First-principles data

According to DFT-PBE, Tl2AgTiF6 in Fm-3m (+0.5% biaxial strain in the (001) plane) (remark: doubtful) has an electronic DOS in a window of about ±0.2 eV centered on the Fermi energy of 0.657 states/eV per atom. According to revPBE, Hf4TaC5 in R-3m has an electronic DOS in a window of about ±0.2 eV centered on the Fermi energy of 0.208 states/eV per atom. According to DFT-PBE, CaAu2In in Fm-3m has an electronic DOS in a window of about ±0.2 eV centered on the Fermi energy of 0.381 states/eV per atom, a mean Fermi speed of 9.419 10⁵ m/s, an orientationally averaged unscreened plasma frequency of 6.440 eV and a bulk resistivity × MFP, directional mean of 11.67 10⁻¹⁶ Ω m². According to DFT-PBE, Si2CGe in P6_3mc has an electronic DOS in a window of about ±0.2 eV centered on the Fermi energy of 0.201 states/eV per atom.